DFT results

formula  space group  case  method  remark  result
Ba2ScIrO6  Fm-3m  S substituting for O, 1 in 18  DFT-r2SCAN  -  density of states within about 0.4 eV of the Fermi level 0.272 states/eV per atom; spin polarisation near the Fermi level -69.01 %; net spin moment of the cell 5.999 μB; largest spin moment on one atom 0.944 μB
V2Nb2C3Si  #156  -  r²SCAN+SOC  -  density of states within about 0.4 eV of the Fermi level 0.530 states/eV per atom
Pd9GaSn2  I4mm  -  DFT (LDA)  -  density of states within about 0.4 eV of the Fermi level 0.420 states/eV per atom
Ru2Ge3  P-4c2  S substituting for Ge (5-fold site), 1 in 24  PET-OMat-S (machine-learned potential)  -  substitution energy 0.94 eV
AgIn3As2Se2  #115  -  DFT-HSE06  -  calculated widest gap near the Fermi level 0.487 eV; calculated gap between filled and empty levels 0.487 eV
In7GaSe8  -  neutral In vacancy (site 3 of 3) in a sheet, 32-atom cell  sX-LDA  doubtful  net spin moment of the cell 0.000 μB; largest spin moment on one atom 0.000 μB
Y3Zn  #123  Cd_Zn, site fraction 1/8  DFT-HSE06  -  substitution energy 0.13 eV
Cs2MoOF5  -  film with its surfaces parallel to the (100) planes, ~10 Å thick ({110} of the parent cubic lattice), outermost F replaced by Br  SOGGA  -  electron affinity 4.21 eV